Calculated properties

| Formula | System | Functional | Remark | Result |
|---|---|---|---|---|
| amorphous GaZnO_x (Ga/Zn = 5/1) | O atom (bonded to 2 Ga and 1 Zn at 1.82 to 2.08 Å), no defects, quench #7 | HSE06 on r2SCAN geometries | such values missed their lab check; a learned potential made the glass | C_Q(¹⁷O) 6.13 MHz |
| amorphous InGaZnO_x (In/Ga/Zn molar ratio 1/3/6) | O atom (bonded to 2 Ga and 1 Zn; 3.60 Å from the defect) at interstitial H (charge +1; as a hydroxyl; nearest metals Ga at 2.4 Å, Ga at 2.5 Å, Zn at 2.6 Å, Zn at 2.7 Å and Ga at 2.9 Å) | HSE06 on r2SCAN geometries | such values missed their lab check; a learned potential made the glass | C_Q(¹⁷O) 5.02 MHz |
| amorphous InZnO_x (In/Zn = 1/5) | O atom (bonded to 4 Zn; 2.77 Å from the defect) at interstitial H (charge -1; as H on metal; nearest metals Zn at 1.6 Å, Zn at 1.7 Å, Zn at 2.4 Å, Zn at 2.5 Å and In at 3.1 Å) | LAK on r2SCAN geometries | such values missed their lab check; a learned potential made the glass; usually not the lowest form at this charge | C_Q(¹⁷O) 2.49 MHz |
| amorphous InGaZnO4 | O atom (bonded to 1 In, 1 Ga and 1 Zn; 2.80 Å from the defect) at an O vacancy with one H 4.0 Å away (charge -1; as H on metal; the missing O was bonded to 1 In, 1 Ga and 1 Zn; the metals nearest to the vacant site are Ga at 1.4 Å, In at 1.7 Å, Zn at 2.2 Å, Zn at 3.3 Å and In at 3.5 Å) | r2SCAN | such values missed their lab check; a learned potential made the glass; metals trap two of the electrons, and in HSE06 such forms are almost never as stable as charge +1 | C_Q(¹⁷O) 4.83 MHz; quadrupole asymmetry parameter η 0.72 |
| amorphous InGaZnO_x (In/Ga/Zn molar ratio 1/2/1) | O atom (bonded to 2 In and 1 Ga at 2.04 to 2.16 Å), no defects, quench #8 | HSE06 on r2SCAN geometries | such values missed their lab check; a learned potential made the glass | C_Q(¹⁷O) 6.43 MHz |
| amorphous form of Ga$_2$O$_3$ | O atom (bonded to 3 Ga at 1.84 to 1.94 Å) (the 2nd highest in coupling of 3 such), no defects, quench #7 | HSE06 on r2SCAN geometries | such values missed their lab check; a learned potential made the glass | C_Q(¹⁷O) 6.41 MHz |
| amorphous InGaZnO_x (In/Ga/Zn molar ratio 2/3/1) | O atom (bonded to 1 In, 1 Ga and 2 Zn; to 1 In, 1 Ga and 1 Zn without the defect; 3.99 Å from the defect) at interstitial H (charge -1; as a hydroxyl; nearest metals Zn at 2.3 Å, Ga at 2.5 Å, In at 2.7 Å, In at 3.0 Å and Ga at 3.1 Å) | r2SCAN | such values missed their lab check; a learned potential made the glass; it may ionize in a larger cell; metals trap two of the electrons, and in HSE06 such forms are almost never as stable as charge +1; includes a lasting rearrangement of the glass; the sign means little, as η is near 1 | C_Q(¹⁷O) 2.80 MHz; quadrupole asymmetry parameter η 0.90 |
| amorphous GaZnO_x (Ga/Zn = 2/1) | O atom (bonded to 2 Ga and 1 Zn; 2.85 Å from the defect) at an O vacancy (charge 0; the missing O was bonded to 2 Ga and 1 Zn; nearest metals Ga at 1.4 Å, Ga at 1.6 Å, Zn at 2.4 Å, Ga at 3.1 Å and Ga at 3.3 Å) | LAK on r2SCAN geometries | such values missed their lab check; a learned potential made the glass | C_Q(¹⁷O) 4.74 MHz |
| amorphous Ga-Zn oxide (Ga:Zn = 1:2) | O atom (bonded to 2 Ga and 1 Zn; 2.87 Å from the defect) at an O vacancy holding one H (charge -1; as H on metal; the missing O was bonded to 1 Ga and 2 Zn; nearest metals Zn at 1.5 Å, Ga at 1.6 Å, Zn at 1.9 Å, Ga at 3.2 Å and Zn at 3.2 Å) | r2SCAN | such values missed their lab check; a learned potential made the glass; metals trap two of the electrons, and in HSE06 such forms are almost never as stable as charge +1 | C_Q(¹⁷O) 3.98 MHz; quadrupole asymmetry parameter η 0.40 |
| amorphous In-Ga-Zn oxide (In:Ga:Zn = 1:4:1) | O atom (neighbours Ga at 1.88 Å (which has 4 O), Ga at 1.95 Å (5 O), Ga at 1.96 Å (4 O); 3.83 Å from the defect) at an O vacancy holding one H (charge +1; as H on metal; the missing O was bonded to 2 Ga and 1 Zn; nearest metals Ga at 1.7 Å, Ga at 2.2 Å, Zn at 2.7 Å, Ga at 2.9 Å and Ga at 3.5 Å) | HSE06 on r2SCAN geometries | such values missed their lab check; a learned potential made the glass | C_Q(¹⁷O) 5.52 MHz; quadrupole asymmetry parameter η 0.41 |
| amorphous InZnO_x (In/Zn = 5/1) | O atom (bonded to 4 In; 2.30 Å from the defect) at an O vacancy (charge +2; the missing O was bonded to 3 In; nearest metals In at 2.3 Å, In at 2.5 Å, In at 3.0 Å, In at 3.6 Å and In at 3.7 Å) | r2SCAN | such values missed their lab check; a learned potential made the glass; includes a lasting rearrangement of the glass | C_Q(¹⁷O) 3.97 MHz; quadrupole asymmetry parameter η 0.46 |
| amorphous In-Ga oxide (In:Ga = 1:5) | O atom (bonded to 3 Ga; 3.16 Å from the defect) at an O vacancy holding two H (charge +2; as one H on metal and a hydroxyl; the missing O was bonded to 3 Ga; nearest metals Ga at 1.9 Å, Ga at 2.2 Å, Ga at 2.3 Å, In at 3.5 Å and Ga at 3.7 Å) | HSE06 on r2SCAN geometries | such values missed their lab check; a learned potential made the glass | C_Q(¹⁷O) 5.74 MHz |
| amorphous InGaO_x (In/Ga = 1/2) | O atom (bonded to 1 In and 2 Ga; 2.22 Å from the defect) at an O vacancy holding one H (charge -1; as H on metal; the missing O was bonded to 2 In and 2 Ga; nearest metals In at 1.8 Å, Ga at 2.0 Å, In at 2.1 Å, Ga at 2.5 Å and Ga at 3.7 Å) | LAK on r2SCAN geometries | such values missed their lab check; a learned potential made the glass; metals trap two of the electrons, and in HSE06 such forms are almost never as stable as charge +1 | C_Q(¹⁷O) 5.08 MHz |
| amorphous InGaZnO_x (In/Ga/Zn molar ratio 3/2/1) | O atom (bonded to 3 In and 1 Ga; 3.17 Å from the defect) at an O vacancy (charge +2; the missing O was bonded to 1 In, 1 Ga and 2 Zn; nearest metals In at 2.2 Å, Zn at 2.3 Å, Ga at 2.5 Å, Zn at 2.6 Å and In at 3.6 Å) | r2SCAN | such values missed their lab check; a learned potential made the glass; includes a lasting rearrangement of the glass | C_Q(¹⁷O) 2.99 MHz; quadrupole asymmetry parameter η 0.59 |
| amorphous InGaZnO_x (In/Ga/Zn molar ratio 2/1/2) | O atom (bonded to 2 In and 2 Zn; 3.40 Å from the defect) at an O vacancy holding two H (charge +2; as one H on metal and a hydroxyl; the missing O was bonded to 3 In and 1 Zn; nearest metals Zn at 1.9 Å, In at 2.1 Å, In at 2.2 Å, Ga at 3.7 Å and In at 3.8 Å) | HSE06 on r2SCAN geometries | such values missed their lab check; a learned potential made the glass | C_Q(¹⁷O) 1.19 MHz |
| amorphous InGaZnO_x (In/Ga/Zn molar ratio 3/1/2) | O atom (bonded to 2 In and 2 Zn; 2.98 Å from the defect) at an O vacancy holding one H (charge -1; as H on metal; the missing O was bonded to 1 In and 3 Zn; nearest metals Zn at 1.7 Å, Zn at 1.9 Å, In at 2.0 Å, Zn at 2.1 Å and Zn at 3.3 Å) | HSE06 on r2SCAN geometries | such values missed their lab check; a learned potential made the glass; it may ionize in a larger cell; metals trap two of the electrons, and in HSE06 such forms are almost never as stable as charge +1 | C_Q(¹⁷O) 3.33 MHz |
| amorphous InGaZnO_x (In/Ga/Zn molar ratio 2/1/1) | O atom (bonded to 3 In and 1 Ga; 3.04 Å from the defect) at an O vacancy (charge +2; the missing O was bonded to 2 In and 1 Ga; nearest metals In at 2.0 Å, In at 2.3 Å, Ga at 2.5 Å, In at 3.1 Å and In at 3.4 Å) | HSE06 on r2SCAN geometries | such values missed their lab check; a learned potential made the glass; includes a lasting rearrangement of the glass | C_Q(¹⁷O) 1.99 MHz |
| amorphous GaZnO_x (Ga/Zn = 1/1) | O atom (bonded to 3 Ga; to 2 Ga without the defect; 2.61 Å from the defect) at interstitial H (charge -1; as H on metal; nearest metals Ga at 1.5 Å, Zn at 2.1 Å, Ga at 2.7 Å, Zn at 2.9 Å and Ga at 3.1 Å) | LAK on r2SCAN geometries | such values missed their lab check; a learned potential made the glass; usually not the lowest form at this charge; the sign means little, as η is near 1 | C_Q(¹⁷O) -2.94 MHz |
| amorphous InZnO_x (In/Zn = 1/3) | O atom (bonded to 1 In and 3 Zn; 3.15 Å from the defect) at interstitial H (charge +1; as a hydroxyl; nearest metals Zn at 2.3 Å, Zn at 2.4 Å, In at 2.7 Å, Zn at 2.9 Å and Zn at 3.2 Å) | LAK on r2SCAN geometries | such values missed their lab check; a learned potential made the glass; includes a lasting rearrangement of the glass | C_Q(¹⁷O) 1.98 MHz |
| amorphous InGaZnO_x (In/Ga/Zn molar ratio 1/1/2) | O atom (bonded to 1 Ga and 2 Zn; 3.52 Å from the defect) at an O vacancy (charge 0; the missing O was bonded to 1 In, 1 Ga and 2 Zn; nearest metals Ga at 1.6 Å, In at 1.6 Å, Zn at 2.7 Å, Zn at 2.9 Å and Ga at 3.1 Å) | HSE06 on r2SCAN geometries | such values missed their lab check; a learned potential made the glass | C_Q(¹⁷O) 4.48 MHz |
| amorphous InGaZnO_x (In/Ga/Zn molar ratio 5/1/6) | O atom (bonded to 1 In and 3 Zn at 1.93 to 2.16 Å) (the lower in coupling of 2 such), no defects, quench #6 | r2SCAN | such values missed their lab check; a learned potential made the glass | C_Q(¹⁷O) 1.63 MHz; quadrupole asymmetry parameter η 0.80 |
| amorphous InGaZnO_x (In/Ga/Zn molar ratio 2/1/3) | O atom (bonded to 1 In and 2 Ga at 1.86 to 2.19 Å), no defects, quench #5 | HSE06 on r2SCAN geometries | such values missed their lab check; a learned potential made the glass | C_Q(¹⁷O) 5.36 MHz |
| amorphous InGaZnO_x (In/Ga/Zn molar ratio 1/3/2) | O atom (bonded to 2 Ga and 1 Zn; 3.36 Å from the defect) at an O vacancy (charge 0; the missing O was bonded to 1 In, 2 Ga and 1 Zn; nearest metals In at 1.6 Å, Ga at 2.0 Å, Zn at 2.1 Å, Ga at 2.2 Å and Zn at 3.6 Å) | HSE06 on r2SCAN geometries | such values missed their lab check; a learned potential made the glass | C_Q(¹⁷O) 3.81 MHz |
| amorphous InGaO_x (In/Ga = 1/1) | O atom (bonded to 2 In and 1 Ga; 1.54 Å from the defect) at interstitial H (charge -1; as a hydroxyl; nearest metals Ga at 2.4 Å, Ga at 2.6 Å, Ga at 2.6 Å, In at 2.7 Å and In at 3.4 Å) | LAK on r2SCAN geometries | such values missed their lab check; a learned potential made the glass; metals trap two of the electrons, and in HSE06 such forms are almost never as stable as charge +1 | C_Q(¹⁷O) 3.15 MHz |